SevenNet-0 (machine-learned potential) run on tetragonal YRu2In2C (P4/mmm) finished: Hill-averaged shear modulus GH = 34.08 GPa, VRH Young's modulus = 93.08 GPa, elastic stiffness constant C11 = 215.9 GPa, elastic stiffness constant C12 = 119.0 GPa, elastic stiffness constant C13 = 91.57 GPa, elastic stiffness constant C33 = 106.2 GPa
PET-OMAD-S (machine-learned potential) run on hexagonal Y3CuZn2Al3 (P-62m) finished: Hill-averaged shear modulus GH = 46.66 GPa, VRH Young's modulus = 115.7 GPa, elastic stiffness constant C11 = 124.5 GPa, elastic stiffness constant C12 = 38.56 GPa, elastic stiffness constant C13 = 57.40 GPa, elastic stiffness constant C33 = 112.5 GPa
HISS run on SrMg2In (F-43m) finished: Hill-averaged shear modulus GH = 19.17 GPa, VRH Young's modulus = 48.09 GPa, elastic stiffness constant C11 = 48.86 GPa, elastic stiffness constant C12 = 24.58 GPa, elastic stiffness constant C44 = 26.03 GPa, Poisson's ratio (Voigt–Reuss–Hill average) = 0.255
DFT-PBEsol run on trigonal Cd2Hg2Se3Te (P3m1) finished: Hill-averaged shear modulus GH = 13.70 GPa, VRH Young's modulus = 37.53 GPa, elastic stiffness constant C11 = 67.10 GPa, elastic stiffness constant C12 = 41.97 GPa, elastic stiffness constant C13 = 33.92 GPa, elastic stiffness constant C33 = 79.00 GPa
MACE-MPA-0 (machine-learned potential) run on Ga2In2TeS3Se2 (P1) finished: Hill-averaged shear modulus GH = 14.66 GPa, VRH Young's modulus = 36.42 GPa, Poisson's ratio (Voigt–Reuss–Hill average) = 0.242, polycrystalline longitudinal elastic wave velocity vl = 3.143 km s⁻¹, polycrystalline transverse sound velocity = 1.833 km s⁻¹, ΘD (elastic) = 198.0 K
PET-OMat-S (machine-learned potential) run on rhombohedral BaIrGa2 (R-3m) finished: Hill-averaged shear modulus GH = 23.59 GPa, VRH Young's modulus = 62.81 GPa, elastic stiffness constant C11 = 132.5 GPa, elastic stiffness constant C12 = 71.59 GPa, elastic stiffness constant C13 = 24.26 GPa, elastic stiffness constant C33 = 85.57 GPa
PET-OMat-S (machine-learned potential) run on ScCo4Zn (F-43m) finished: Hill-averaged shear modulus GH = 48.44 GPa, VRH Young's modulus = 129.3 GPa, elastic stiffness constant C11 = 178.4 GPa, elastic stiffness constant C12 = 106.4 GPa, elastic stiffness constant C44 = 59.08 GPa, Poisson's ratio (Voigt–Reuss–Hill average) = 0.335
PET-OMAD-S (machine-learned potential) run on MgPtCuIn (F-43m) finished: Hill-averaged shear modulus GH = 26.19 GPa, VRH Young's modulus = 73.00 GPa, elastic stiffness constant C11 = 120.2 GPa, elastic stiffness constant C12 = 111.4 GPa, elastic stiffness constant C44 = 67.56 GPa, Poisson's ratio (Voigt–Reuss–Hill average) = 0.394
SevenNet-l3i5 (machine-learned potential) run on orthorhombic Ag2CdGeS2Se2 (Fmm2) finished: Hill-averaged shear modulus GH = 12.09 GPa, VRH Young's modulus = 33.43 GPa, Poisson's ratio (Voigt–Reuss–Hill average) = 0.383, polycrystalline longitudinal elastic wave velocity vl = 3.544 km s⁻¹, polycrystalline transverse sound velocity = 1.544 km s⁻¹, ΘD (elastic) = 176.4 K
MACE-MPA-0 (machine-learned potential) run on tetragonal CaNb2Ir2 (I4/mmm) finished: Hill-averaged shear modulus GH = 45.08 GPa, VRH Young's modulus = 121.2 GPa, elastic stiffness constant C11 = 199.1 GPa, elastic stiffness constant C12 = 84.74 GPa, elastic stiffness constant C13 = 106.2 GPa, elastic stiffness constant C33 = 171.8 GPa
MACE-MPA-0 (machine-learned potential) run on hexagonal YOs (P63/mmc) finished: Hill-averaged shear modulus GH = 40.74 GPa, VRH Young's modulus = 108.8 GPa, elastic stiffness constant C11 = 156.8 GPa, elastic stiffness constant C12 = 70.44 GPa, elastic stiffness constant C13 = 71.03 GPa, elastic stiffness constant C33 = 290.1 GPa
EAM (force field) run on monoclinic MgAg2Al2 (C2/m) (remark: doubtful: it relaxed to a cell whose proportions differ from the given one's by over 8%) finished: Hill-averaged shear modulus GH = 18.16 GPa, VRH Young's modulus = 50.73 GPa, Poisson's ratio (Voigt–Reuss–Hill average) = 0.397, polycrystalline longitudinal elastic wave velocity vl = 4.464 km s⁻¹, polycrystalline transverse sound velocity = 1.847 km s⁻¹, ΘD (elastic) = 235.9 K